First-principles data

MoPt2Ag (space group P4/mmm); PET-MAD-S 1.6 (machine-learned potential); formation energy from the elements -0.22 eV/atom
Mg3ZnAl3 (space group P6_3/m); PBEsol (remark: without LO-TO splitting); maximum zone-center phonon frequency (no LO-TO splitting) 300 cm-1
RhPt3(110) surface (space group P4/mmm), 3.9 Å film; r²SCAN; mean nearest-neighbour (NN) spacing 2.643 Å; geometric slab thickness excluding atomic radii 1.926 Å; shortest interatomic distance d_min 2.584 Å
ScVFe2(110) surface (space group P4/mmm), 10.3 Å film; PBEsol; workfunction 4.12 eV
LaY2Pd9 (space group P4/mmm), neutral Pd monovacancy (V_Pd) (site 1 of 4), 24-atom cell; r²SCAN; electronic density of states near the Fermi level (within about 0.4 eV) 0.344 states/eV per atom
Ti6N2O(10-10) surface (space group P-31m), 8.9 Å film; HSE06 (remark: doubtful: it includes the strain energy of another functional's geometry); γ_surf 2.86 J/m²
MgYAu2Zn2 (space group P-3m1); HISS; electronic density of states near the Fermi level (within about 0.4 eV) 0.360 states/eV per atom
La3TlC (space group Pm-3m), neutral La interstitial (La_i), 35-atom cell; HSE06; electronic density of states near the Fermi level (within about 0.4 eV) 0.402 states/eV per atom
HfIrRh2 (space group P4/mmm), substitutional Ag impurity at the Rh site (Ag_Rh), 1 in 16; r²SCAN; electronic density of states near the Fermi level (within about 0.4 eV) 0.763 states/eV per atom
Ti5Ta5W2 (space group C2/m), substitutional Nb impurity at the Ta site (Nb_Ta) (site 1 of 3), 1 in 15; r²SCAN; cell parameter a 13.76 Å; lattice parameter b 4.578 Å; lattice parameter c 7.963 Å; mean distance between the dopant and its 8 nearest neighbours 2.792 Å; relative change in mean atomic volume -0.040 %
GaBiO4 (space group Cmmm); MACE-MPA-0 (machine-learned potential); G_VRH 66.39 GPa; modulus of elasticity (Hill average) 173.6 GPa; Poisson's ratio (Hill) 0.307; v_L (polycrystal) 5.595 km s⁻¹; polycrystalline shear wave velocity 2.950 km s⁻¹; Debye temperature from elastic wave velocities 423.9 K
TiWP2(10-10) surface (space group P-3m1), 11.0 Å film; TM; electronic density of states near the Fermi level (within about 0.2 eV) 0.755 states/eV per atom
Sr2Ag2In(100) surface (space group C2/c), 20.5 Å film; PBEsol; γ_surf 0.62 J/m²
Bi2AsSe(11-20) surface (space group R-3m), 10.2 Å film; r²SCAN; electronic density of states near the Fermi level (within about 0.2 eV) 0.195 states/eV per atom
Sn5Si2Ge7 (space group R3m), neutral H interstitial, 42-atom cell, from the pure elements; LDA (remark: doubtful: it includes the strain energy of another functional's geometry); energy of formation 1.18 eV
BaTeSe (space group Imm2); r²SCAN+D4; electronic density of states near the Fermi level (within about 0.4 eV) 0.157 states/eV per atom
MnS2 (space group P-3m1), 2D sheet, 3 layers; LDA; cleavage energy 0.35 J/m²
SrMgAg, (100) film, about 8 Å thick (on the ordered crystal's own axes), with Au for the outermost Ag; PBEsol; workfunction 3.47 eV
YAlCO (space group P6_3mc), substitutional As impurity at the C site (As_C), 1 in 8; r²SCAN; ΔE_sub 0.39 eV
Ir (space group C2/m), neutral Ir vacancy (V_Ir) (site 1 of 2), 27-atom cell, from the pure elements; PBEsol; energy of formation 1.99 eV
ZrPt7Si2 (space group I4/mmm); MACE-MPA-0 (machine-learned potential); lowest zone-center optical phonon frequency (negative if imaginary) 64.58 cm-1
GeBiSbTe4 (space group Pm), sheet, 1 layer; rev-vdW-DF2; calculated minimum direct energy gap 0.584 eV; vs lab value: bulk GeBiSbTe4 (trigonal, R-3m): band gap 0.2 eV
Sc2Ni6Si, (100) film, about 8 Å thick (on the ordered crystal's own axes), with Co for the outermost Ni; HSEsol (remark: doubtful); workfunction 3.90 eV
AgNCO (space group P2_1/m), substitutional Li impurity at the Ag site (Li_Ag), 12.5% Li; LC-ωPBE; calculated largest energy gap near the Fermi level 10.08 eV; calculated HOMO-LUMO gap 10.08 eV
TaWMo2C4 (space group P3m1), substitutional P impurity at the C site (P_C) (next to 3 Ta and 3 W), 1 in 16; MS-B86bl; electronic density of states near the Fermi level (within about 0.4 eV) 0.316 states/eV per atom
NbMoCoAl9 (space group P312), substitutional Zn impurity at the Al site (Zn_Al) (site 3 of 4), 1 in 27; mBEEF (remark: doubtful: it includes the strain energy of another functional's geometry); ΔE_sub 0.71 eV
Sr4IrO6 (space group R-3c), substitutional Br impurity at the O site (Br_O), 1 in 24; LDA; net spin magnetisation per cell 3 Bohr magnetons; maximum local spin moment 0.546 Bohr magnetons
Cu2O3 (space group Fdd2); r²SCAN; cell parameter a 9.577 Å; lattice parameter b 11.88 Å; lattice parameter c 3.447 Å
SrAuAs (space group P63/mmc), S substituting for As, 1 in 8; HSE06; calculated HOMO-LUMO gap 0.000 eV
FeNi2InC (space group P4/mmm); PBEsol+DMFT (remark: not the ground state); largest long-lived d-shell local moment in the paramagnetic state 1.174 Bohr magnetons; max. instantaneous d moment 2.022 Bohr magnetons
CrAl (space group Pnma), neutral Cr vacancy (next to 10 Al and 4 Cr), 32-atom cell; mBEEF (remark: doubtful: the moment doesn't fit the electron count, so bands are partly filled on this k-mesh); net spin magnetisation per cell 2.537 Bohr magnetons; maximum local spin moment 2.824 Bohr magnetons
In2GaPAs2 (space group Pm), substitutional Sn impurity at the As site (Sn_As) (site 4 of 4), 1 in 8; PBEsol (remark: doubtful: the moment doesn't fit the electron count, so bands are partly filled on this k-mesh); net spin magnetisation per cell 0.537 Bohr magnetons; maximum local spin moment 0.102 Bohr magnetons